crystal; space group; case; theory; remark; result
zircon-type hafnium orthosilicate; -; Ge replacing Si, on 1 of 8 sublattice sites; DFT-r2SCAN; -; "a-axis lattice constant 6.593 Å; lattice constant c 6.007 Å; mean dopant–neighbour distance over the 4 closest atoms 1.730 Å; change in average atomic volume 0.950 %"
silver copper vanadium telluride Ag2CuVTe4; P-42m; neutral Cu vacancy, 32 atoms per supercell, pure elements as reference; DFT-HSE06; doubtful: it includes the strain energy of another functional's geometry; defect formation energy 1.2 eV
SeS3; P1; -; r2SCAN+D3(BJ); doubtful; harmonic mean of the directional hole effective masses 0.389 m_e
CdZn7SeTe7; P1; neutral Se interstitial, 32-atom cell, from the pure elements; DFT-HSE06; doubtful: it includes the strain energy of another functional's geometry; defect formation energy 1.8 eV